First-principles data

Within DFT-r2SCAN, tetragonal TaLaF8 (P-4) is found to have a magnetization M of 0.0 μB/atom.
tetragonal MgBa3Te2F4 (I-4m2) was studied in DFT-r2SCAN, where its magnetization M equals 0.0 μB/atom.
tetragonal GaNaS2 (I-42d) was studied in DFT-r2SCAN, where its magnetization M equals 0.0 μB/atom.
hexagonal potassium tetrafluoroaluminate (P-62m) was studied in DFT-r2SCAN, where its magnetization M equals 0.0 μB/atom.
Cu2Al2Si3P7 (C2) was studied in DFT-r2SCAN, where its magnetization M equals 0.0 μB/atom.
Within DFT-r2SCAN, tetragonal germanium phosphide is found to have a magnetization M of 0.0 μB/atom.
Within DFT-r2SCAN, hexagonal TcZr6Sb2 (P-62m) is found to have a magnetization M of 0.1 μB/atom.
LuMnCoB2 (I-4m2) was studied in DFT-PBE, where its magnetization M equals 0.4 μB/atom.
Within DFT-HSE06, SrGa2O4 (R-3m) is found to have a magnetization M of 0.0 μB/atom.
monoclinic Hf3Ba5Sb2O15 (C2/m) was studied in DFT-r2SCAN, where its magnetization M equals 0.0 μB/atom.
cubic InLi7 (Fm-3m) was studied in DFT-r2SCAN, where its magnetization M equals 0.0 μB/atom.
Ti2B2C (P63/mmc) was studied in DFT-r2SCAN, where its magnetization M equals 0.0 μB/atom.